Calculated properties

r²SCAN on r²SCAN+rVV10 geometries predicts that a C atom (in a molecule with no bond to the surface; bonded to 3 H and N; one of 6 alike) of intact adsorbed ZrCp(NMe2)3 on amorphous SiO$_2$ surface at a coverage of 4.1 Si-CH$_3$ groups per nm² (coverage 0.69 per nm²) (remark: one small patch, and a learned potential made the glass) has a ground-state Bader charge of C of 0.33 e, a final-state partial charge on C from Bader analysis, including the charge of the core hole of -0.76 e, a number of electrons gained by the adsorbate on core-hole formation from Bader analysis, which overestimates the charge transfer of 0.04 and a full span of initial-state C 1s XPS shifts within the set of like atoms (highest − lowest) of 0.19 eV.